First-principles data

DFT (PBEsol) predicts that Al₂Ga₃InN₆ (R3, no. 146) (-3% biaxial strain in the (0001) plane) has a strain normal to the (0001) plane of 1.690 %.
PBE+D3(BJ) gives GaIn₅Se₄Te₂ (P3m1, no. 156) (+3.6% biaxial strain in the (0001) plane) a strain normal to the (0001) plane of -3.002 %.
DFT (PBEsol) predicts that ordered Zr₀.₈Ti₀.₂N (R3̄m, no. 166) (-0.5% biaxial strain in the (0001) plane) has a strain normal to the (0001) plane of 0.397 %.
DFT (PBEsol) predicts that O3-NaO₂Rh (-3% biaxial strain in the (0001) plane) has a strain normal to the (0001) plane of 2.953 %.
rev-vdW-DF2 predicts that Sn2Si4C5Ge (P3m1) (-3% biaxial strain in the (0001) plane) has a strain normal to the (0001) plane of 0.417 %.
r²SCAN+D3(BJ) predicts that γ-GaSe (R3m, no. 160) (-1.2% biaxial strain in the (0001) plane) has a strain normal to the (0001) plane of 0.658 %.
DFT (LDA) gives LiBSe2 (P3m1) (-1.5% biaxial strain in the (0001) plane) a strain normal to the (0001) plane of 0.588 %.
DFT (PBEsol) gives Na₂O₃Se (P321, no. 150) (+1.5% biaxial strain in the (0001) plane) a strain normal to the (0001) plane of -0.804 %.
PBE+D3(BJ) gives GaIn₃SSe₃ (P3m1, no. 156) (-1.6% biaxial strain in the (0001) plane) a strain normal to the (0001) plane of 1.141 %.
DFT (PBEsol) predicts that Cd₅S₂SeTe₂ (R3m, no. 160) (+1% biaxial strain in the (0001) plane) has a strain normal to the (0001) plane of -0.838 %.
DFT (PBEsol) predicts that GeO₂Pd (R3̄m, no. 166) (-1.2% biaxial strain in the (0001) plane) has a strain normal to the (0001) plane of 1.111 %.
DFT (PBEsol) predicts that FeLa₂O₆Ti (R3̄, no. 148) (-2% biaxial strain in the (0001) plane) has a strain normal to the (0001) plane of 2.194 %.
DFT (PBEsol) gives ordered Ge₀.₂₅Si₀.₇₅ (R3m, no. 160) (-1% biaxial strain in the (0001) plane) a strain normal to the (0001) plane of 0.454 %.
DFT (PBEsol) predicts that Ag₂AsIPb (P3m1, no. 156) (-0.75% biaxial strain in the (0001) plane) has a strain normal to the (0001) plane of 0.857 %.
DFT (PBEsol) predicts that Li₂MoO₄Zr (P6̄m2, no. 187) (-3% biaxial strain in the (0001) plane) (remark: doubtful) has a strain normal to the (0001) plane of 1.702 %.
DFT (PBEsol) gives CuIr (P6̄m2, no. 187) (+2.25% biaxial strain in the (0001) plane) a strain normal to the (0001) plane of -1.793 %.
DFT (PBEsol) predicts that Ga7N2P5 (R3m) (+1% biaxial strain in the (0001) plane) has a strain normal to the (0001) plane of -0.462 %.
r²SCAN+D3(BJ) gives HfSe₈Ti₂Zr (P3m1, no. 156) (-1% biaxial strain in the (0001) plane) a strain normal to the (0001) plane of 0.530 %.
DFT (PBE) predicts that ZrNb3C4 (R-3m) (-3% biaxial strain in the (0001) plane) has a strain normal to the (0001) plane of 2.053 %.
DFT (LDA) gives ordered Mg₀.₅Zn₀.₅O (P3m1, no. 156) (-2% biaxial strain in the (0001) plane) a strain normal to the (0001) plane of 2.205 %.
DFT (PBE) predicts that alpha-NaS (P-62m) (+2.4% biaxial strain in the (0001) plane) has a strain normal to the (0001) plane of -0.702 %.
DFT (PBEsol) predicts that ordered Cd₀.₅Mg₀.₅Te (P3m1, no. 156) (-0.8% biaxial strain in the (0001) plane) has a strain normal to the (0001) plane of 0.678 %.
DFT (PBEsol) predicts that Pb4SnSe5 (R-3m) (-0.5% biaxial strain in the (0001) plane) has a strain normal to the (0001) plane of 0.537 %.
DFT (PBEsol) predicts that AlC₂Ta₃ MAX phase (+2% biaxial strain in the (0001) plane) has a strain normal to the (0001) plane of -1.488 %.
DFT (PBEsol) gives ordered Al₁.₅Ga₀.₅O₃ (R3̄, no. 148) (-2% biaxial strain in the (0001) plane) a strain normal to the (0001) plane of 1.168 %.
DFT (PBE) gives ordered AlP₀.₅As₀.₅ (R3m, no. 160) (-1.5% biaxial strain in the (0001) plane) a strain normal to the (0001) plane of 0.771 %.
DFT (PBEsol) predicts that LaMg₂Ni₉ (R3̄m, no. 166) (-1% biaxial strain in the (0001) plane) has a strain normal to the (0001) plane of 0.636 %.
rev-vdW-DF2 predicts that Bi₂GeI₂Sb₂ (R3̄m, no. 166) (-0.8% biaxial strain in the (0001) plane) has a strain normal to the (0001) plane of 0.671 %.
DFT (PBE) gives AsGaInSb (P3m1, no. 156) (+1% biaxial strain in the (0001) plane) a strain normal to the (0001) plane of -0.457 %.
r²SCAN+D3(BJ) gives BiAlSb2Te6 (R3m) (+0.8% biaxial strain in the (0001) plane) a strain normal to the (0001) plane of -0.836 %.
DFT (PBE) predicts that NaPd₂ (P6₃/mmc, no. 194) (+2.4% biaxial strain in the (0001) plane) has a strain normal to the (0001) plane of -1.523 %.
PBE+D3(BJ) gives WSSe (P-6m2) (+1.6% biaxial strain in the (0001) plane) a strain normal to the (0001) plane of -0.580 %.